First-principles data

Crystal & Space group & Theory & Mean electron mass [m_e] \\
\hline
KTl2MnCl6 & P-1 & r2SCAN+U+rVV10 & 8.10 \\
In$_2$WO$_6$ & #19 & r2SCAN & 2.10 \\
BaCeCuSeS$_2$ & #63 & r2SCAN+rVV10 & 0.76 \\
KNa$_2$TlI$_4$ & #10 & r2SCAN+rVV10 & 0.58 \\